Calculated properties

According to r2SCAN (on a learned potential's structures, which DFT didn't relax again where its forces were small, with any size correction from that potential's own relaxations), rhombohedral GaRhO3 [R-3] (ion: Cu, by: interstitial, directions: 1) has a migration barrier for interstitial Cu of 1.76 eV.